Computed values

We ran PBEsol on ScCu2InO4 (scandium copper indium oxide) in P-3m1 and found that its lowest zone-centre optic mode frequency (negative when imaginary) is 43.36 1/cm.

When O3-sodium cobalt oxide in R-3m is calculated with PBEsol+U (remark: doubtful), the conduction-band effective mass is 1.08 m₀.

We ran PBE+D3(BJ) on w-BN in P63mc (+1% uniaxial strain along [0001]) and found that its E_strained − E_unstrained is 1.769 meV/atom and its longitudinal stress in uniaxial tension (+) or compression (−) is 10.07 GPa.

When Y2InN3 (yttrium indium nitride) in P-3m1 is calculated with r2SCAN, the conduction-band effective mass is 0.44 m₀.

When KCr3O8 (potassium chromium oxide) in C2/m is calculated with PBEsol (remark: doubtful: the gap is so narrow that the bands may be inverted), the mh* (harmonic average over directions) is 2.348 m₀.

We ran PBE on LiTl2InF6 (lithium thallium indium fluoride) in Fm-3m (ε_[001] = +1%, uniaxial) and found that its calculated direct band gap is 4.064 eV.

When TaWS4 in P2/m is calculated with PBE+D3(BJ), the mean atomic volume is 17.8 Å³ per atom.

When InGa3N4 (indium gallium nitride) in P-4m2 (ε_biax = +1.2% in the (001) plane) is calculated with GFN1-xTB (tight binding) (remark: without LO-TO splitting), the highest-frequency Γ mode without LO–TO splitting is 481 1/cm.